Calculated properties

Compound; Space group; Method; Remark; Result
tetragonal ScYAl2O6; P4/mmm, No. 123; MACE-MPA-0 (machine-learned potential); without LO-TO splitting; top zone-centre optical mode 841 cm-1
tetragonal ordered ZnSe0.8Te0.2; I-4m2, No. 119; r²SCAN; -; "lattice parameter a 4.078 Å; c-axis length 28.67 Å; density 5.366 g/cm^3; average nearest-neighbor distance ⟨dNN⟩ 2.480 Å; minimum distance from Zn to its nearest neighbors 2.464 Å; largest Zn–ligand distance in the first coordination shell 2.600 Å"